fluorite-type silica / BKS (force field) (remark: doubtful) / relative total energy (Pna21 phase taken as zero) 733.9 meV per atom
chalcopyrite magnesium silicon nitride / MACE-MPA-0 (machine-learned potential) / relative total energy (Pna21 phase taken as zero) 33.34 meV per atom
MgSiP2 (magnesium silicon phosphide) (space group R-3m) / PET-OMAD-S (machine-learned potential) / relative total energy (Pna21 phase taken as zero) 130.9 meV per atom
alpha-NaFeO2-type lithium indium diselenide / PET-OMAD-S (machine-learned potential) / relative total energy (Pna21 phase taken as zero) 27.33 meV per atom
CuF6Li3 (space group P2_1/c) / SevenNet-0 (machine-learned potential) / relative total energy (Pna21 phase taken as zero) 12.38 meV per atom
ZnSiN2 (zinc silicon nitride) (space group P2_1/c) / PBE+D3 (remark: doubtful: it includes the strain energy of another functional's geometry) / relative total energy (Pna21 phase taken as zero) 94.01 meV per atom
MgSiSb2 (space group R-3m) / DFT-r2SCAN (remark: doubtful: it includes the strain energy of another functional's geometry) / relative total energy (Pna21 phase taken as zero) 191.4 meV per atom
ZnGeN2 (zinc germanium nitride) (space group P2_1/c) / PBE+D3(BJ) (remark: doubtful: it includes the strain energy of another functional's geometry) / relative total energy (Pna21 phase taken as zero) 84.82 meV per atom